Calculated properties

We ran r2SCAN meta-GGA on the (11-20) surface plane of Nb₂GaC (space group #166) (7.8-Å-thick slab) and found that its work function is 3.52 eV.
When the (001) surface plane of La₂NTe (space group #129) (9.3-Å-thick slab) is calculated with r2SCAN meta-GGA, the electronic density of states near the Fermi level (within about 0.2 eV) is 0.485 states/eV per atom.
We ran HSE06 hybrid DFT on Sr₄Cu₄SOSe₂F₄ (space group #107) and found that its D_calc is 5.399 g/cc, its mean nearest-neighbour distance is 2.386 angstrom, its lattice parameter along the a axis is 5.605 angstrom, its c-axis lattice parameter is 17.36 angstrom, its S–neighbour distance averaged over the 4 closest atoms is 2.434 angstrom and its O–neighbour distance averaged over the 4 closest atoms is 2.203 angstrom.
When the (10-10) surface plane of Ni₅Al (space group #189) (3.7-Å-thick slab) is calculated with HSE06 hybrid DFT, the theoretical bandgap energy is 0.00 eV.
We ran r2SCAN meta-GGA on La₃Au₂Si₄ (space group #12) and found that its atomic volume is 22.8 Å^3/atom.
We ran GGA-PBEsol on a Mn_As center in NbAs (space group #109) (1-in-18 replacement) (remark: doubtful) and found that its substitution energy E_sub is 4.32 eV.
When Pt substituting for Cu in Sc2Cu2In (space group P4/mbm) (1 in 12) is calculated with HSE06 hybrid DFT, the electronic density of states near the Fermi level (within about 0.4 eV) is 0.524 states/eV per atom.
When a v_O⁰ center (3-fold site) in LiMnPO₄ (space group #63) (cell size N_atoms = 28) is calculated with r²SCAN+rVV10 (remark: not the ground state), the total magnetic moment per cell is 20 μ_B and the highest spin moment of any atom is 4.392 μ_B.
When A15 Ta3Au (space group Pm-3n) is calculated with HSE12, the theoretical bandgap energy is 0.00 eV. Experimentally, it has a band gap of 0 eV (A15, a metal, no gap).
We ran HSE06 hybrid DFT on a P_As center in Ca₂ZnNAs (space group #123) (12.5% P doping) and found that its electronic density of states near the Fermi level (within about 0.4 eV) is 0.055 states/eV per atom.
We ran DFT-LDA on the (110) surface plane of IrCo₂Al (space group #123) (7.4-Å-thick slab) and found that its theoretical bandgap energy is 0.00 eV.
When a neutral Zr-on-Sb antisite (5-fold site) in ZrInSb2 (space group Amm2) (24-atom cell) is calculated with HSE06 hybrid DFT, the electronic density of states near the Fermi level (within about 0.4 eV) is 0.358 states/eV per atom.
When the (0001) surface plane of Fe₃Ni (space group #166) (5.7-Å-thick slab) is calculated with HSE06 hybrid DFT, the work function is 3.81 eV.
When the (110) surface plane of MoGeSi (space group #123) (9.2-Å-thick slab) is calculated with r2SCAN meta-GGA, the work function is 4.21 eV.
We ran HISS on the (10-11) surface plane of ScCo₆Ge₆ (space group #191) (11.3-Å-thick slab) and found that its work function is 5.08 eV.
We ran HSE06 hybrid DFT on ordered Sr₀.₅Ca₀.₅Mg₂Al₂N₄ (space group #1) and found that its theoretical bandgap energy is 3.59 eV.
We ran r²SCAN+rVV10 on the (010) surface of CoPS (space group Pmn21) (4.4 Å film) (remark: doubtful) and found that its work function is 5.28 eV.
When a v_B⁰ center in YFeB (space group #129) (cell size N_atoms = 24) is calculated with GGA-PBEsol, the average outward breathing displacement of the defect's nearest neighbours is -0.075 angstrom and the maximum host-atom displacement Δr_max is 0.118 angstrom.
When a N_O center (next to 3 Mg and 3 Zn) in ordered Mg₀.₂₅Zn₀.₇₅O (space group #11) (1-in-16 replacement) is calculated with GGA-PBEsol, the total magnetic moment per cell is 1 μ_B and the highest spin moment of any atom is 0.391 μ_B.
When the (010) surface plane of Li₂UTe₃ (space group #12) (12.7-Å-thick slab) is calculated with GGA-PBEsol, the mean nearest-neighbour distance is 2.870 angstrom, the extent of the slab's atomic coordinates along the surface normal is 11.05 angstrom and the smallest interatomic separation is 2.788 angstrom.
We ran PET-OMat-S+D3(BJ) (machine-learned potential) on a free-standing 2D crystal of BaRh₂F₁₂ (space group #2) (1 monolayer) and found that its cleavage energy is 0.19 J/m².
When the (110) surface plane of Mg₅Zn (space group #123) (11.2-Å-thick slab) is calculated with DFT-LDA, the work function is 3.84 eV.
When the (100) surface plane of Y₂RhNiAl (space group #44) (8.2-Å-thick slab) is calculated with HSE06 hybrid DFT, the theoretical bandgap energy is 0.00 eV.
When the (110) surface plane of RhNi₄Cu₄ (space group #139) (10.7-Å-thick slab) is calculated with r2SCAN meta-GGA, the work function is 4.73 eV.